Simulation summary

1. amorphous HfO2 with 6.7 OH per nm², O atom (in a molecule with no bond to the surface; bonded to S; one of 2 alike) of intact adsorbed MeSO3H, coverage 0.84 per nm²: r²SCAN+rVV10 (remark: one small patch, and a learned potential made the glass; at best metastable, as a reacted form is lower) bond length O-S 1.43 Å, height above the adsorbate-free surface's top heavy atom 0.7 Å